Computed values

According to hybrid DFT (HSE06), the rubidium erbium zinc selenide RbErZnSe₃ (Cmcm) (remark: 4f levels left out) has a computed band gap of 3.10 eV.
According to DFT (r2SCAN), the samarium gallium sulfide Sm₃GaS₆ (Cmc2₁) has a density of 4.91 g/cm³ and an energy above competing phases of -15 meV/atom.
According to r²SCAN, with independent particles, Ti₄AgIn intermetallic (Cmmm) has a film's extinction coefficient k at 193 nm of 2.21, a film's refractive index n at 193 nm of 1.18 and a thickness for an optical density of 3 at 193 nm of 50 nm.
According to DFT (r2SCAN), the lutetium molybdenum oxide LuMoO₄ (C2/c) has a largest atomic moment of 0.46 μB, a magnetisation of 0.00 T and a lead of parallel spins over the best other order of -3 meV per magnetic atom.
According to DFT (r2SCAN), BaMg₂Sn₂ intermetallic (P4/nmm) has a bulk modulus of 41 GPa.
According to Boltzmann equation in r²SCAN, GeSi₂O₆ (C2/c) has a share of the lattice thermal conductivity that is tunnelling between modes at 300 K by the Boltzmann equation in r2SCAN of 11.67 %, a ratio of the lattice thermal conductivity in r2SCAN at 300 K in the best direction to that in the worst of 1.78, a lattice thermal conductivity in r2SCAN at 300 K in the worst direction of 2.78 W/(m K), a mean width of the phonons, as a share of their frequency, in r2SCAN at 300 K of 2.8 % and a mean lattice thermal conductivity at 300 K by the Boltzmann equation in r2SCAN of 4.02 W/(m K).
At the DFT (r2SCAN) level, Sc₂TeSe₂ (Immm) shows a density of 4.61 g/cm³, an energy above competing phases of 28 meV/atom and a cohesive energy of 4.84 eV/atom.
At the DFT (r2SCAN) level, the (010) surface of magnesium mercury selenide MgHg₂Se₃ (Imm2) shows an ionization potential of 6.02 eV.
According to DFT (r2SCAN), the (010) surface of cadmium metagermanate (C2/c) has a surface energy of 0.74 J/m2.
According to optB86b-vdW, 1T-zirconium(IV) telluride (P3̄m1) has a volume of 29.7 Å³/atom.
At the hybrid DFT (HSE06) level, the barium hafnium titanium oxide Ba₄Hf₃TiO₁₂ (Amm2) shows a computed band gap of 4.66 eV.
At the r²SCAN+rVV10 level, the zinc beryllium telluride ZnBe₃Te₄ (P4̄3m) shows a density of 5.24 g/cm³, an energy above competing phases of 16 meV/atom and a cohesive energy of 3.37 eV/atom.
At the r²SCAN+rVV10 level, HgCdAsBr (Pmma) shows a volume of 30.4 Å³/atom.
According to Boltzmann equation in r²SCAN+U, chromium orthovanadate (C2/m) (remark: without scattering by spins) has a ratio of the best direction's lattice thermal conductivity to the worst's at 300 K by the Boltzmann equation in r2SCAN+U of 2.38, a lattice thermal conductivity in its worst direction at 300 K by the Boltzmann equation in r2SCAN+U of 5.96 W/(m K) and a mean lattice thermal conductivity in r2SCAN+U at 300 K of 9.37 W/(m K).
At the DFT (r2SCAN) level, Y3CBi (Cmmm) shows a width of the hyperbolic range of photon energy of 0.00 eV, a chroma C* of 2, a lightness L* of 68, a redness a* of 2, a yellowness b* of 0.0 and a least plasma energy over polarisations of 2.35 eV.
At the r²SCAN+rVV10 level, Nb₃Te₄S₂ (C2/m) shows a shear modulus of 25 GPa and a Young's modulus of 62 GPa.